Computed values

* SiH(OH)-Si + HO2⁻ reaction (aqueous Si-Si oxidation, Si(100) modeled as an edge of the H-terminated Si10 cage), 3 extra explicit H2O, [etchant] = 1 M, multistep oxidation pathway: r2SCAN-D4/SMD//B3LYP-D4 (remark: this method missed its lab check) Gibbs energy of activation at 25 °C taken as the largest increase from the reactants or any preceding minimum 39.4 kJ/mol, log10(k_Eyring/s⁻¹) per bond at 25 °C with 1 mol/L etchant 5.9
* gas-phase dissociative ionization e⁻ + LaCl3(NCMe) → LaCl2(NCMe) + Cl⁺ + 2 e⁻, NCMe: acetonitrile: B2GP-PLYP-D3(BJ)//ωB97X-D3(BJ) (remark: not checked against measurements) thermochemical threshold at 0 K 18.06 eV
* gas-phase dissociative electron attachment e⁻ + Ru(EtCp)Me(CO) → RuMe(CO)⁻ + EtCp: PBE0-D3(BJ)//ωB97X-D3(BJ) (remark: not checked against measurements; a ground state's spin is unsure) thermochemical threshold at 0 K 2.52 eV
* diamond cubic silicon (#227), C-Au pair (C_Si–Au_Si), charge -1, C3v symmetry, local vibrational mode: the only one, 2-fold degenerate: HSE06 at r2SCAN's lattice harmonic frequency calculated in the 64-atom host supercell with one k-point 698 cm^-1
* isolated neutral Zr–Ba diatomic system, screened-to-unscreened ratio of the internuclear potential, for the lowest state found: scalar-relativistic r2SCAN (remark: not checked against measurements) screening function χ at an internuclear separation of 0.8 Å 0.0158, screening function χ at an internuclear separation of 0.9 Å 0.0114, screening function χ at an internuclear separation of 1 Å 0.00847
* dissociative ionization of gas-phase AlH2(NCO) by electron impact to give AlH(NCO)⁺ + H + 2e⁻: CCSD(T)//ωB97X-D3(BJ) (remark: not checked against measurements) thermochemical threshold at 0 K 10.89 eV
* gas-phase oxidative addition Ru(cymene) + NH3 → RuH(cymene)(NH2), cymene: p-cymene: transition-state theory with Eckart tunneling on ωB97M-V//ωB97X-D3(BJ) (ωB97X-V for some structures) (remark: this method missed its lab check on rates; needs a change of spin, so may be far slower; may be far slower at low pressure) log10 reaction probability per collision (100 °C, triplet channel, high-pressure limit) -6.3, log10 reaction probability per collision (200 °C, triplet channel, high-pressure limit) -5.9, log10 reaction probability per collision (300 °C, triplet channel, high-pressure limit) -5.7, log10 reaction probability per collision (400 °C, triplet channel, high-pressure limit) -5.4
* Ta(NtBu)(NEtMe)3 adsorbed on hydroxylated α-Al2O3(0001), with 15.3 bridging OH per nm², coverage 0.73 per nm², intact: r2SCAN+rVV10 deformation energy of the substrate 0.03 eV, adsorbate preparation energy 0.12 eV, interaction energy (E_int) of the distorted fragments, adsorbate and surface -1.26 eV, adsorption energy contribution from nonlocal vdW correlation -0.81 eV